Computed values

bare Ge(100), with buckled dimers (p(2×2)), surface Ge atom (bonded to H and 3 Ge; 0.5 Å below the adsorbate-free surface's top heavy atom) beside reacted AsH3 (split into AsH2 (on Ge) and H (on Ge)), coverage 0.78 per nm² by r2SCAN ΔSCF on r2SCAN+rVV10 geometries (remark: its lab check passed, but had no case like this; a 3p hole stands in for the 3d one; other products may be lower) → core-level Ge 3d5/2 binding energy (from the vacuum level of the adsorbate-free surface, calibrated to one measured line) 33.99 eV, core-level Ge 3d5/2 binding-energy shift (relative to the substrate's own line) 0.19 eV, initial-state part of the Ge 3d5/2 shift (relative to the substrate's own line) 0.09 eV, final-state (screening) part of the Ge 3d5/2 shift (relative to the substrate's own line) 0.10 eV
Si0.5Ge0.5(100)-(2×1):H with one H per dimer atom, surface Ge atom (bonded to H and 2 Ge, and to C of the adsorbate; 0.1 Å above the adsorbate-free surface's top heavy atom) beside reacted CF2 (inserted into a surface Ge-Si bond), θ = 0.82 nm⁻² by r2SCAN ΔSCF on r2SCAN+rVV10 geometries (remark: one random arrangement of the alloy; a 3p hole stands in for the 3d one; other products may be lower) → core-level Ge 3d5/2 binding energy (from the vacuum level of the adsorbate-free surface, calibrated to one measured line) 34.06 eV, core-level Ge 3d5/2 binding-energy shift (relative to the substrate's own line) 0.43 eV, initial-state part of the Ge 3d5/2 shift (relative to the substrate's own line) 0.08 eV, final-state (screening) part of the Ge 3d5/2 shift (relative to the substrate's own line) 0.35 eV